crystal	space group	system	functional	remark	result
PbSiF6	R-3	-0.5% biaxial strain in the (10-10) plane	GGA-PBEsol	-	calculated energy gap 5.5 eV
K2CuFeH6	P4/mmm	-	AM05	-	volume 11 Å3/atom
Mn₄SrO₈	R3̄m, no. 166	-	PBE+U	-	magnetization M 1.1 μ_B/atom
ZrTaSi2	Cmmm	-	PET-MAD-S 1.6 (machine-learned potential)	-	incompressibility 132 GPa
ordered ZnS₀.₅Se₀.₅	P4̄m2, no. 115	-	GGA-PBEsol	without LO-TO splitting	top zone-centre optical mode 286 1/cm
CuCa₂O₂Cl₂	I4/mmm, no. 139	sheared by +2.4% between the [110] and [001] axes	GGA-PBEsol	-	average nearest-neighbor distance ⟨dNN⟩ 2.303 Å; shortest Ca–X distance (X in the first shell) 2.458 Å; longest Ca bond length in the first coordination shell 2.481 Å
CoFeB₂	P2₁/m, no. 11	-	SCAN	doubtful: it includes the strain energy of another functional's geometry	ΔHf -0.3 eV atom⁻¹
NiAs₂	Fm3̄m, no. 225	-	MACE-MPA-0 (machine-learned potential)	-	longitudinal acoustic velocity (polycrystalline average) 4.678 km s⁻¹; transverse acoustic velocity vT in polycrystalline form 1.753 km s⁻¹; ΘD (elastic) 229.8 K
SnGaBaH	P3m1, no. 156	same cell size and shape as SrGaSnH	GGA-PBE	without LO-TO splitting	top zone-centre optical mode 1167 1/cm
AgCuBr₂	R3m, no. 160	ε_[0001] = -2%, uniaxial	GFN1-xTB (tight binding)	-	volume 28 Å3/atom
ordered Ta₀.₂₅Nb₀.₇₅W	Cmmm, no. 65	sheared by +4.5% between the [001] and [010] axes	GGA-PBEsol	-	density of electronic states g(E) within roughly 0.2 eV on either side of the Fermi level 0.665 states/eV per atom; E_strain 11.88 meV/atom; shear stress 5.069 GPa
GeSe	-	free-standing 2D crystal, +2.25% in-plane biaxial strain	HSEsol	-	E_vac − E_CBM 4.3 eV
Co₅PtFeMn	Pmmm, no. 47	ε_[001] = -2.4%, uniaxial	LDA	-	density of electronic states g(E) within roughly 0.2 eV on either side of the Fermi level 1.792 states/eV per atom; spin polarization near the Fermi level 23.55 %; largest local spin magnetic moment μ_spin 2.351 μB
W5MoN6	Imm2	-	r²SCAN	-	volume 10 Å3/atom
GaZn₂Li₂Sb	Pm, no. 6	-3.6% isotropic strain within the (001) plane	SevenNet-l3i5 (machine-learned potential)	-	volume 18 Å3/atom
VWO₄	Cmmm, no. 65	AFM stacking of FM (110) layers	GGA-PBEsol	-	density of electronic states g(E) within roughly 0.4 eV on either side of the Fermi level 0.492 states/eV per atom; largest local spin magnetic moment μ_spin 1.542 μB
FeZr₂B₂	P4/mbm, no. 127	-	WC	-	magnetization M 0.1 μ_B/atom
AuPd3	Pm-3m	on the lattice of AuCu3	MACE-MPA-0 (machine-learned potential)	without LO-TO splitting	top zone-centre optical mode 278 1/cm
Hg5S3SeTe	Imm2	-	AM05	doubtful: it includes the strain energy of another functional's geometry	ΔHf -0.1 eV atom⁻¹
AgHg2GaO4	P2/m	-	GGA-PBEsol	-	ρ 9.368 g/cm3; average nearest-neighbor distance ⟨dNN⟩ 2.036 Å; unit-cell edge length a 6.171 Å; b-axis lattice constant 3.150 Å; lattice constant c 6.287 Å; β (conventional cell) 111.2 degrees
Ba2RuNbO6	P4/mmm	-1.5% biaxial strain in the (110) plane	LDA (VWN)	-	magnetization M 0.0 μ_B/atom
MnPO₃	-	free-standing 2D crystal	r²SCAN	not the ground state	largest local spin magnetic moment μ_spin 4.287 μB
TaSSe	P2₁/m, no. 11	-	r²SCAN	-	density of electronic states g(E) within roughly 0.4 eV on either side of the Fermi level 0.429 states/eV per atom
HfNbV2O8	C2/m	+1.2% biaxial strain in the (100) plane	GGA-PBE	-	longest Nb bond length in the first coordination shell 2.027 Å; perpendicular strain ε⊥ along the (100) normal -1.573 %